First-principles data

We ran HSE06 on r2SCAN geometries (VASP) on interstitial Cu at the coherent twin boundary on (111) in GaP (F-43m) (a rotation twin, charge +1) (remark: not checked against measurements; uncertain by about 0.005 eV from the potential step across the fault) and found that its minimum segregation energy over sites in the planar fault, for the side of the polar fault on which the defect has the lower energy, negative if bound to the fault is -0.014 eV.

When atomic chlorine adsorbed on Al-terminated NiAl(100) is calculated with optB88-vdW//rev-vdW-DF2 (remark: the same calculation in rev-vdW-DF2 missed its lab check), the chemisorption or physisorption energy (negative if bound) is -4.31 eV and the formation energy w.r.t. HCl(g) + H2(g) is -2.11 eV.

When an ordered monolayer of the phosphonic acid C6H7O3P (R-PO(OH)2 → RPO3H* + ½ H2, R = phenyl) on bare θ-TaN(0001), ending in Ta (3.84 molecules per nm², 2 per cell) is calculated with rev-vdW-DF2 (remark: not checked against measurements; the uncoated surface has a lower, rebuilt form; not every molecule is bonded to the surface; a ring has leant over, and binds through its carbons; a proton has passed between the heads, so the equation gives their average form), the monolayer formation energy per molecule from the uncoated substrate and the vapor (negative values favorable) is -3.74 eV and the monolayer formation energy per unit area from the uncoated surface and the gas (negative if favourable) is -14.4 eV/nm².

We ran r2SCAN on an O atom (bonded to 3 In and 1 Zn at 2.04 to 2.17 Å) (the lower in coupling of 2 such) in amorphous In-Zn oxide (In:Zn = 2:1) (defect-free, quenched sample 5) (remark: such values missed their lab check; a learned potential made the glass; the sign means little, as η is near 1) and found that its ¹⁷O quadrupolar coupling constant C_Q is 0.90 MHz and its EFG asymmetry parameter η is 0.93.

We ran optB86b-vdW on r2SCAN geometries on Ge diffusing by the vacancy mechanism in hexagonal Hf (P6_3/mmc, no. 194) (substitutional on the Hf site, paired with V_Hf) (remark: not checked against measurements) and found that its barrier to migration parallel to the (001) plane is 0.81 eV, its upper bound on the barrier to 3D long-range migration, Em is 0.97 eV, its highest saddle-point energy for solute jumps, relative to the most stable solute–vacancy pair is 0.81 eV and its binding energy of the solute–vacancy pair (positive values mean binding) is 0.13 eV.

We ran TASK on r2SCAN+rVV10 geometries on a slab of Pca2_1 Hf0.5Zr0.5O2(111) in contact on both sides with the (111) surface of short-circuited platinum electrodes (6 cation planes thick, ordered alloy, fcc Pt strained to fit the film, abrupt single-domain model, polarization counted from cubic fluorite, with Al in place of all the outermost cations and 1/2 O removed for each outermost cation at its top interface, polarized toward the top interface) (remark: not checked against measurements; an electrode reconstructed) and found that its electric field in the film perpendicular to the interfaces (positive in the polarisation direction) is 3.6 MV/cm.

When an ordered monolayer of the phosphonic acid C18H39O3P (R-PO(OH)2 → RPO3H* + ½ H2, R = octadecyl) on bare (110)-oriented RuAl surface is calculated with r2SCAN+rVV10 on rev-vdW-DF2 geometries (remark: this kind of calculation missed its lab check; r2SCAN+rVV10's magnetism here may be an artefact), the most favorable packing density by energy per molecule (3.19 or 3.99) is 3.19 molecules/nm².

We ran optB88-vdW on rev-vdW-DF2 geometries on an ordered monolayer of the carboxylic acid C7H6O2 (R-COOH → RCOO* + H*, R = phenyl, H* on a surface anion) on clean rutile GeO2(110) (remark: not checked against measurements; sensitive to the slab's thickness; a small difference, which magnifies errors) and found that its differential reaction energy per molecule from 2.80 to 3.74 molecules/nm² (negative = favorable) is -2.3 eV and its differential reaction energy per molecule from 3.74 to 4.20 molecules/nm² (negative = favorable) is -1.6 eV.